First-principles data

crystal	space group	method	remark	energy of mixing from HfZr2Ru3 and HfZr2Ni3 in the P4/mmm structure [meV/atom]
tetragonal HfNiRu2Zr2	I4mm	PBEsol	doubtful: the cell and its end members may not have kept one structure	28.60